Calculated properties

AlBeH5 (space group P21, monoclinic) by r²SCAN shifted to the HSE06 gap → n(0) 1.81, ε_∞ 3.26, n at 589 nm 1.84, long-wavelength birefringence 0.040, double refraction for 589 nm light 0.045, V-number 31
TaFr2SCl5 (space group I4mm, tetragonal) by r²SCAN+rVV10 shifted to the HSE06 gap → n(0) 1.91, ε_∞ 3.66, n at 589 nm 1.98, long-wavelength birefringence 0.146, double refraction for 589 nm light 0.190, V-number 18
Ca2Ga2SiO8H2 (space group I-42m, tetragonal) by r²SCAN shifted to the HSE06 gap → n(0) 1.66, ε_∞ 2.75, n at 589 nm 1.67, long-wavelength birefringence 0.001, double refraction for 589 nm light 0.001, V-number 57
MoScSr4O8 (space group P2/m, monoclinic) by r²SCAN+U shifted to the HSE06 gap → n(0) 2.10, ε_∞ 4.39, n at 589 nm 2.15, long-wavelength birefringence 0.026, double refraction for 589 nm light 0.039, E_onset (direct absorption, α = 1/μm) 2.98 eV
AuHo3O6 (space group P-1, triclinic) by r²SCAN shifted to the HSE06 gap → n(0) 2.10, ε_∞ 4.41, n at 589 nm 2.16, long-wavelength birefringence 0.277, double refraction for 589 nm light 0.326, V-number 25
TmErRb2Se4 (space group P2/m, monoclinic) by r²SCAN+rVV10 shifted to the HSE06 gap → n(0) 2.27, ε_∞ 5.14, n at 589 nm 2.40, long-wavelength birefringence 0.098, double refraction for 589 nm light 0.135, E_onset (direct absorption, α = 1/μm) 3.58 eV
AgLaSrSeS2 (space group Cmcm, orthorhombic) by r²SCAN+rVV10 shifted to the HSE06 gap → n(0) 2.43, ε_∞ 5.93, n at 589 nm 2.59, long-wavelength birefringence 0.054, double refraction for 589 nm light 0.060, E_onset (direct absorption, α = 1/μm) 3.08 eV
P3BrCl14 (space group I4/m, tetragonal) by r²SCAN+rVV10 shifted to the HSE06 gap → n(0) 1.94, ε_∞ 3.77, n at 589 nm 2.04, long-wavelength birefringence 0.011, double refraction for 589 nm light 0.028, V-number 8.8
PbCH5SBr3 (space group Pm) by r²SCAN shifted to the HSE06 gap → n(0) 2.08, ε_∞ 4.32, n at 589 nm 2.24, long-wavelength birefringence 0.103, double refraction for 589 nm light 0.132, E_onset (direct absorption, α = 1/μm) 2.57 eV
SnGa2GeS6 (space group Fdd2, orthorhombic) by r²SCAN+rVV10 shifted to the HSE06 gap → n(0) 2.49, ε_∞ 6.20, n at 589 nm 2.66, long-wavelength birefringence 0.085, double refraction for 589 nm light 0.114, E_onset (direct absorption, α = 1/μm) 2.80 eV
TiCoOsAl (space group F-43m) by r²SCAN shifted to the HSE06 gap → n(0) 5.26, ε_∞ 27.6, n at 589 nm 5.95, E_onset (direct absorption, α = 1/μm) 1.04 eV, theoretical absorption threshold measured from the band-gap energy 0.01 eV, E_onset (direct absorption, α = 10/μm) 1.17 eV
LiCm(CN2)2 (space group P21/m, monoclinic) by r²SCAN shifted to the HSE06 gap → n(0) 2.08, ε_∞ 4.34, n at 589 nm 2.14, long-wavelength birefringence 0.436, double refraction for 589 nm light 0.478, V-number 26
C23H22BrN3O3 (space group P1, triclinic) by r²SCAN+rVV10 shifted to the HSE06 gap → n(0) 1.73, ε_∞ 3.00, n at 589 nm 1.77, long-wavelength birefringence 0.174, double refraction for 589 nm light 0.194, V-number 30
MgAg6Br8 (space group Fm-3m, cubic) by r²SCAN+rVV10 shifted to the HSE06 gap → n(0) 2.13, ε_∞ 4.55, n at 589 nm 2.21, E_onset (direct absorption, α = 1/μm) 4.17 eV, theoretical absorption threshold measured from the band-gap energy 1.98 eV, E_onset (direct absorption, α = 10/μm) 4.35 eV
Y3Sc2Ga3O12 (space group Ia-3d) by r²SCAN shifted to the HSE06 gap → n(0) 1.90, ε_∞ 3.63, n at 589 nm 1.93, V-number 47, E_onset (direct absorption, α = 1/μm) 5.53 eV, theoretical absorption threshold measured from the band-gap energy 0.02 eV [observed: refractive index = 1.92 (garnet, at 1064 nm)]
palladium acetate (PdH6C4O4) (space group P21/m, monoclinic) by r²SCAN+rVV10 shifted to the HSE06 gap → n(0) 1.67, ε_∞ 2.79, n at 589 nm 1.70, long-wavelength birefringence 0.070, double refraction for 589 nm light 0.071, E_onset (direct absorption, α = 1/μm) 4.69 eV
K3VO10S2 (space group P21, monoclinic) by r²SCAN shifted to the HSE06 gap → n(0) 1.61, ε_∞ 2.59, n at 589 nm 1.63, long-wavelength birefringence 0.075, double refraction for 589 nm light 0.082, V-number 40
RbLiUS3 (space group Cmcm) by r²SCAN+rVV10 shifted to the HSE06 gap → n(0) 2.12, ε_∞ 4.50, n at 589 nm 2.22, long-wavelength birefringence 0.197, double refraction for 589 nm light 0.252, E_onset (direct absorption, α = 1/μm) 2.84 eV
Au3FrSe2 (space group P-3m1, trigonal) by r²SCAN+rVV10 shifted to the HSE06 gap → n(0) 2.52, ε_∞ 6.36, n at 589 nm 2.74, long-wavelength birefringence 0.119, double refraction for 589 nm light 0.180, V-number 7.8
TmHoRb2Se4 (space group P2/m, monoclinic) by r²SCAN+rVV10 shifted to the HSE06 gap → n(0) 2.27, ε_∞ 5.14, n at 589 nm 2.41, long-wavelength birefringence 0.100, double refraction for 589 nm light 0.138, E_onset (direct absorption, α = 1/μm) 3.55 eV
Cs2Mn3S4 (space group Ibam) by r²SCAN+rVV10 shifted to the HSE06 gap → n(0) 2.12, ε_∞ 4.49, n at 589 nm 2.20, long-wavelength birefringence 0.094, double refraction for 589 nm light 0.118, V-number 17
NbSr2Li3N4 (space group Pnnm, orthorhombic) by r²SCAN shifted to the HSE06 gap → n(0) 2.30, ε_∞ 5.29, n at 589 nm 2.42, long-wavelength birefringence 0.071, double refraction for 589 nm light 0.096, V-number 15
C4H4N6O4 (space group P21/c, monoclinic) by r²SCAN+rVV10 shifted to the HSE06 gap → n(0) 2.05, ε_∞ 4.22, n at 589 nm 2.33, long-wavelength birefringence 0.981, double refraction for 589 nm light 1.467, E_onset (direct absorption, α = 1/μm) 2.63 eV
sodium hexafluorogallate (Na3GaF6) (space group R-3, rhombohedral) by r²SCAN shifted to the HSE06 gap → n(0) 1.36, ε_∞ 1.85, n at 589 nm 1.37, long-wavelength birefringence 0.003, double refraction for 589 nm light 0.003, V-number 100